First-principles data

fluorinated α-phase Al2O3(0001) with 15.3 F per square nanometre, ligand transfer F* + SiFCl3 → Cl* + SiF2Cl2, which hands Cl to a top Al atom (originally bonded to 3 O and 3 F), A = 1.37 nm² per surface cell by RPBE//r2SCAN+rVV10 (remark: not checked against measurements) => reactant adsorption energy before reaction (negative means binding) 0.18 eV, reaction energy from the separated reactants to the separated products, in the surface's lowest form found 0.83 eV
dimerized Si(100)-(2×1) with one terminal Si-H bond per dimer atom, etch step (*Si)2(*SiH)Si• + CH3Cl(g) → (*Si)2(*SiH)SiCl + CH3(g) (the dangling bond taking Cl from CH3Cl), 1.18 nm² slab model by HSE06-D3(BJ)//r2SCAN+rVV10 (remark: not checked against measurements) => E_ads of the reactant (negative if bound) -0.28 eV, energy of the separated products relative to the separated reactants -0.48 eV, adsorbed product complex energy with respect to the isolated reactants -0.55 eV, desorption energy of the gas-phase product 0.07 eV
(101) face of α-cristobalite SiO2 carrying 4.9 NH2 per nm², etch step (*O)3Si(NH2) + HF(g) → (*O)3SiF + NH3(g) (HF replacing NH2), 1.63 nm² slab model by rev-vdW-DF2//r2SCAN+rVV10 (remark: not checked against measurements; the surface is metastable, as it has a lower form) => E_ads of the reactant (negative if bound) -0.66 eV, energy of the separated products relative to the separated reactants -0.59 eV, ΔE_rxn (separated reactants → separated products, best site found) -0.75 eV, adsorbed product complex energy with respect to the isolated reactants -0.93 eV, desorption energy of the gas-phase product 0.35 eV
hydroxyl-terminated hexagonal La2O3(0001) with a surface OH density of 10.0 nm⁻², reaction O-Zr(C5H5)(NMe2)2* + H2O → O-Zr(C5H5)(NMe2)(OH)* + HNMe2 (co-reactant's ligand exchange; following O-H* + ZrCp(NMe2)3 → O-Zr(C5H5)(NMe2)2* + HNMe2; the grafted Zr is bonded to one O and one OH of the surface), lateral cell area of 1.20 nm² by rev-vdW-DF2//r2SCAN+rVV10 (remark: not checked against measurements) => reactant adsorption energy (negative if bound) -0.78 eV, overall reaction energy, from separated reactants to separated products -0.90 eV, product-complex energy relative to the separated reactants (products adsorbed, not yet desorbed) -0.93 eV, E_des of the gaseous product 0.04 eV